Simulation summary

With DFT (r2SCAN), we obtain for v_Nb× (site 2 of 4) in Nb₂CN (P3m1) (32-site supercell) an average outward movement of the atoms coordinating the defect site of 0.047 angstrom and a maximum host-atom displacement of 0.175 angstrom.

Calculations on a (101̄1)-oriented surface of Li₆UO₆ (R3̄m) (film thickness 15.5 Å) with HISS+SOC yield an EA of 1.3 eV.

With optB88-vdW, we obtain for a thin film exposing the (101) face of ZrTiAg (approx. thickness 10 Å, Li instead of the outermost Ag) a calculated energy band gap of 0.0 eV.

Calculations on Fe substituting for Si in Ta2Si (I4/mcm) (1 in 8) with DFT-PBEsol yield an electronic density of states near the Fermi level (within about 0.4 eV) of 0.588 states/eV per atom.

Calculations on a (100)-oriented surface of Rb₂VCl₃F (Immm) (film thickness 6.3 Å) with AM05 (remark: not the ground state) yield a maximum site-projected spin moment of 2.790 μ_B.

Calculations on SrCaAg (C2/m) with DFT (r2SCAN) yield a shortest interatomic contact of 2.967 angstrom.

With optPBE-vdW, we obtain for a (100)-oriented surface of Y₂MnAsO₈ (I4̄m2) (film thickness 10.6 Å) a net magnetic moment μ of 0.2 μB per atom.

Calculations on a (100)-oriented surface of SrPtGe₃ (I4mm) (film thickness 4.5 Å) with rVV10 (remark: doubtful: it includes the strain energy of another functional's geometry) yield a surface energy per unit area of 0.7 J/m^2.

With DFT (r2SCAN), we obtain for MgNiP (P6₃/mmc) an electronic density of states near the Fermi level (within about 0.4 eV) of 0.460 states/eV per atom.

With hybrid DFT (HSE06), we obtain for HfMo₃Se₂Te₆ (P3m1) an electronic density of states near the Fermi level (within about 0.4 eV) of 0.145 states/eV per atom.

With r2SCAN-L, we obtain for a neutral N vacancy (site 2 of 4) in TaNb2N3 (Imm2) (24-atom cell, from the pure elements) (remark: doubtful: it includes the strain energy of another functional's geometry) an energy of formation of 4.9 eV.

Calculations on ScZrCoSi₂ (C2/m) with DFT-PBEsol yield a heat of formation of -1.0 eV/atom.

With EAM (force field), we obtain for Fe₂Pd₃Pt₃ (Fmmm) (remark: not the ground state) a cell volume per atom of 14 Å^3/atom.

Calculations on CaFeGe2O6 (C2/c) with DFT (r2SCAN) yield a cell volume per atom of 12 Å^3/atom.

With DFT-PBEsol, we obtain for a (100)-oriented surface of WZnAl₂ (I4̄m2) (film thickness 3.7 Å) an electronic density of states near the Fermi level (within about 0.2 eV) of 0.759 states/eV per atom.

With DFT-PBEsol, we obtain for Bi_Mn in CsMnCl₃ (Pm3̄m) (1 of 8 replaced) (remark: doubtful) a substitution energy of 1.9 eV.

Calculations on Ba₃Pd₄Zn₄ (I4̄3m) with hybrid DFT (HSE06) yield a calculated energy band gap of 0.0 eV.

With DFT (r2SCAN), we obtain for LuScTa₂O₈ (P2) a lattice parameter a of 4.918 angstrom, a lattice parameter b of 5.716 angstrom and a unit-cell edge length c of 5.180 angstrom.

With hybrid DFT (HSE06), we obtain for Y₂Sc₅InN₈ (P4/mmm) a calculated largest spacing between adjacent energy levels near the Fermi level of 1.204 eV and a calculated HOMO-LUMO energy gap ΔEHL of 1.204 eV.

Calculations on the (010) surface of LuSeO3F (P21/m) (13.8 Å film) with DFT-PBEsol yield an EA of 3.1 eV.

Calculations on As substituting for O (site 7 of 8) in AgNb3O8 (Cm) (1 in 24) with HLE16 yield a cell spin magnetic moment of 0.999 μ_B and a maximum site-projected spin moment of 0.291 μ_B.

With optPBE-vdW, we obtain for Ru6RhAl7 (P4/mmm) an electronic density of states near the Fermi level (within about 0.4 eV) of 0.718 states/eV per atom.

Calculations on a sheet of HfSHBr with PBEsol+SOC (remark: doubtful) yield a VBM depth below vacuum of 6.5 eV.

With WC, we obtain for Ta₆Mo₂W₃Co (Immm) (remark: doubtful: it includes the strain energy of another functional's geometry) an alloy formation enthalpy from the Immm parent compounds Ta₆Mo₅Co and Ta₆W₅Co of 5.072 meV atom⁻¹.

With HISS, we obtain for Sc₄Rh₈Zn₂InGe (C2/m) an electronic density of states near the Fermi level (within about 0.4 eV) of 0.166 states/eV per atom.

Calculations on Y₂Ir₃AuSi₄ (C222) with DFT-PBEsol yield a lattice parameter a of 5.815 angstrom, a lattice parameter b of 5.826 angstrom and a unit-cell edge length c of 9.914 angstrom.

With DFT (r2SCAN), we obtain for a neutral Pt-on-Rh antisite (4-fold site) in Ca2Rh3PtSn4 (P-4m2) (30-atom cell) an average outward movement of the atoms coordinating the defect site of 0.034 angstrom and a maximum host-atom displacement of 0.036 angstrom.

Calculations on LuScInF₇ (Immm) with DFT (r2SCAN) yield a cell volume per atom of 15 Å^3/atom.

Calculations on a (110)-oriented surface of RhPd₅ (P4/mmm) (film thickness 7.7 Å) with DFT (r2SCAN) (remark: doubtful) yield an electronic density of states near the Fermi level (within about 0.2 eV) of 1.924 states/eV per atom.

With DFT (r2SCAN), we obtain for Sn_Hf× in HfSnO₄ (P4̄2₁m) (24-site supercell, all Δμ = 0 relative to the elemental phases) (remark: doubtful) an energy of formation of 5.5 eV.

Calculations on a neutral Sn interstitial in La5Ir2Sn (Fmmm) (32-atom cell) with DFT (r2SCAN) yield an electronic density of states near the Fermi level (within about 0.4 eV) of 0.804 states/eV per atom.

With WC, we obtain for Ag₁₂CuAu (Cmmm) (remark: doubtful: it includes the strain energy of another functional's geometry) an alloy formation enthalpy from the I4/mmm parent compounds Ag₆Cu and Ag₆Au of 0.430 meV atom⁻¹.